Simulation summary

HfTi3Ga2 (Pmc21, No. 26), V_Ga^{0} (next to 1 Hf and 8 Ti), 24-atom simulation cell, with respect to the elemental phases by r²SCAN => ΔEf 2.80 eV
Nb2MoSe2Te4 (P3m1, No. 156), S_Te (site 3 of 4), 1-in-16 replacement by optB88-vdW (remark: doubtful: it includes the strain energy of another functional's geometry) => ΔE_sub -1.66 eV